First-principles data

formula & method & electron barrier from the first layer into the second [eV] & hole barrier from the first layer into the second [eV] & theoretical first layer's gap [eV] & theoretical second layer's gap [eV] \\
\hline
In$_{0.25}$Al$_{0.6875}$Ga$_{0.0625}$As–GaAs heterointerface, coherently strained to (001)-oriented GaAs & HSE06 with spin–orbit coupling & -0.199 & -0.289 & 1.792 & 1.304 \\